Calculated properties

[r2SCAN+rVV10] C29H20CoN2O3P (space group C2): absolute value of eQV_zz/h at the cobalt nucleus = 111 MHz, highest Co NQR frequency = 23.9 MHz, EFG V_zz (P) = 0.22 ×10²¹ V/m², EFG asymmetry parameter η at the P site = 0.23
[DFT-r2SCAN] CaIrGaSn (space group C2/m): absolute value of eQV_zz/h at the gallium nucleus = 37.9 MHz, highest Ga NQR frequency = 19.1 MHz, EFG V_zz (Sn) = 16.5 ×10²¹ V/m², EFG asymmetry parameter η at the Sn site = 0.01
[DFT-r2SCAN] PdCoNb2 (space group P4/mmm): absolute value of eQV_zz/h at the cobalt nucleus = 20.7 MHz, highest Co NQR frequency = 4.44 MHz, EFG V_zz (Pd) = 0.22 ×10²¹ V/m², EFG asymmetry parameter η at the Pd site = 0.00, absolute value of eQV_zz/h at the palladium nucleus = 3.46 MHz, highest Pd NQR frequency = 1.04 MHz
[DFT-r2SCAN] Mn2PrGe2 (space group I4/mmm): absolute value of eQV_zz/h at the germanium nucleus = 51.1 MHz, highest Ge NQR frequency = 8.52 MHz